Calculated properties

[r2SCAN] ordered K1.5Na0.5RuO4 (space group P-3m1): average volume per atom = 17 Å^3/atom
[r2SCAN] MgSn2As2 (space group R-3m): computed bandgap energy = 0.0 eV
[r2SCAN] OsTa3 (space group Fm-3m): ρ = 18.25 g/cm^3, energy relative to the most stable decomposition products = 68 meV per atom, cohesive energy = 8.30 eV/atom, DOS at E_F = 0.42 per eV per atom
[PET-OMat, by classical dynamics at 300 K] VMn4O5 (space group C2/m), temperature: 1200: linear CTE at 300 K (MD, universal potential) = 16.3 10⁻⁶/K
[r2SCAN+rVV10] ordered In0.5Al0.5P (space group P-4m2): magnetization M = 0.0 μB/atom
[r2SCAN+U] Mn3SiO5 (space group C2/m): computed bandgap energy = 2.2 eV
[PBE] TiHfSi (space group P-62m): magnetization M = 0.0 μB/atom
[r2SCAN+rVV10] PtCu2TlO4 (space group I4/mmm): ρ = 9.51 g/cm^3, energy relative to the most stable decomposition products = 37 meV per atom, cohesive energy = 4.26 eV/atom, DOS at E_F = 0.09 per eV per atom
[r2SCAN0] orthorhombic Cs2SO4: ΔH_f = -2.1 eV/atom; vs expt.: formation enthalpy -339.38 kcal/mol (298 K)
[r2SCAN] IrTh4As3 (space group P4/nmm): magnetization M = 0.0 μB/atom
[r2SCAN+rVV10] LaNi5P3 (space group Cmcm): ΔH_f = -0.9 eV/atom
[r2SCAN+rVV10] Pd3Br2Cl4 (space group C2/m): ρ = 4.75 g/cm^3, energy relative to the most stable decomposition products = 41 meV per atom, cohesive energy = 2.96 eV/atom
[r2SCAN+rVV10] Pb2OIF (space group Cmme): computed bandgap energy = 2.5 eV
[r2SCAN] MoTiC2 (space group P63/mmc): ρ = 6.63 g/cm^3, cohesive energy = 6.77 eV/atom, DOS at E_F = 0.07 per eV per atom
[r2SCAN] FeTe2 (space group Pa-3): magnetization M = 0.0 μB/atom
[r2SCAN] CoReW2 (space group P42/mmc): ΔH_f = 0.1 eV/atom